First-principles data

PET-OMat-S (machine-learned potential) predicts that zinc-blende Si0.5Ge0.5 has a shear modulus (Hill average) of 53.24 GPa, a Young's modulus (Hill average) of 128.3 GPa and an energy relative to the R3 structure of -1.77 meV/atom. PET-MAD-S 1.6 (machine-learned potential) gives ScZrH4 in R-3m a shear modulus (Hill average) of 62.51 GPa, a Young's modulus (Hill average) of 152.0 GPa, an elastic constant C11 of 181.3 GPa, an elastic constant C12 of 53.94 GPa, an elastic constant C13 of 33.88 GPa and an elastic constant C33 of 197.2 GPa. SevenNet-l3i5+D3(BJ) (machine-learned potential) gives ordered In0.75Al0.25N in P3m1 a shear modulus (Hill average) of 57.23 GPa, a Young's modulus (Hill average) of 151.4 GPa, an elastic constant C11 of 224.1 GPa, an elastic constant C12 of 111.6 GPa, an elastic constant C13 of 89.55 GPa and an elastic constant C33 of 253.7 GPa. MACE-MPA-0 (machine-learned potential) predicts that Ta3Se2 in Aem2 has a shear modulus (Hill average) of 15.75 GPa and a Young's modulus (Hill average) of 39.55 GPa. PET-OMat-S (machine-learned potential) predicts that Li2VSe2 in P-4m2 has a shear modulus (Hill average) of 11.08 GPa, a Young's modulus (Hill average) of 29.53 GPa, an elastic constant C11 of 45.79 GPa, an elastic constant C12 of 29.83 GPa, an elastic constant C13 of 19.61 GPa and an elastic constant C33 of 38.56 GPa. PET-OMat-S+D3(BJ) (machine-learned potential) predicts that Mg5S2Se2Te in R3m has a shear modulus (Hill average) of 15.08 GPa, a Young's modulus (Hill average) of 41.06 GPa, an elastic constant C11 of 70.90 GPa, an elastic constant C12 of 41.24 GPa, an elastic constant C13 of 35.64 GPa and an elastic constant C33 of 77.07 GPa. PET-OMat-S+D3(BJ) (machine-learned potential) gives ordered In0.75Ga0.25Se in P3m1 a shear modulus (Hill average) of 13.84 GPa, a Young's modulus (Hill average) of 35.63 GPa, an elastic constant C11 of 66.15 GPa, an elastic constant C12 of 23.09 GPa, an elastic constant C13 of 12.08 GPa and an elastic constant C33 of 37.64 GPa. MACE-MPA-0 (machine-learned potential) predicts that WNbCo6 in P-6m2 has a shear modulus (Hill average) of 111.8 GPa, a Young's modulus (Hill average) of 291.8 GPa, an elastic constant C11 of 418.6 GPa, an elastic constant C12 of 169.7 GPa, an elastic constant C13 of 154.7 GPa and an elastic constant C33 of 448.9 GPa. MACE-MPA-0 (machine-learned potential) gives Si3CO8 in C2 a shear modulus (Hill average) of 48.33 GPa and a Young's modulus (Hill average) of 97.50 GPa. MACE-MPA-0 (machine-learned potential) gives ScTaReZn in F-43m a shear modulus (Hill average) of 65.71 GPa, a Young's modulus (Hill average) of 174.7 GPa, an elastic constant C11 of 233.6 GPa, an elastic constant C12 of 139.8 GPa, an elastic constant C44 of 82.35 GPa and a Poisson's ratio (Hill average) of 0.330. PET-MAD-S 1.6 (machine-learned potential) gives NbVMoSi6 in P2 a shear modulus (Hill average) of 148.7 GPa and a Young's modulus (Hill average) of 348.4 GPa. PET-OMat-S (machine-learned potential) gives Ru6CoNiSi4 in Pm a shear modulus (Hill average) of 92.42 GPa and a Young's modulus (Hill average) of 244.9 GPa. SevenNet-l3i5 (machine-learned potential) predicts that Ca2SiCO6 in R32 has a shear modulus (Hill average) of 29.36 GPa, a Young's modulus (Hill average) of 76.76 GPa, an elastic constant C11 of 139.0 GPa, an elastic constant C12 of 57.11 GPa, an elastic constant C13 of 41.45 GPa and an elastic constant C33 of 74.74 GPa. DFT-PBEsol gives Mg3SeTe2 in Imm2 a shear modulus (Hill average) of 12.69 GPa, a Young's modulus (Hill average) of 34.42 GPa, a Poisson's ratio (Hill average) of 0.356, a longitudinal speed of sound in a polycrystal of 3.937 km/s and a transverse speed of sound in a polycrystal of 1.863 km/s. SevenNet-l3i5 (machine-learned potential) predicts that CoPtSi2 in Pmn21 has a shear modulus (Hill average) of 43.91 GPa and a Young's modulus (Hill average) of 121.0 GPa. DFT-PBEsol predicts that ordered GaP0.5Sb0.5 in P-4m2 has a shear modulus (Hill average) of 38.82 GPa, a Young's modulus (Hill average) of 97.02 GPa, an elastic constant C11 of 121.3 GPa, an elastic constant C12 of 18.72 GPa, an elastic constant C13 of 47.87 GPa and an elastic constant C33 of 111.7 GPa.